First-principles data

Ga5NP4 [Imm2, #44]; DFT (LDA) (remark: doubtful: the gap is so narrow that the bands may be inverted); electron effective mass: 0.08 electron masses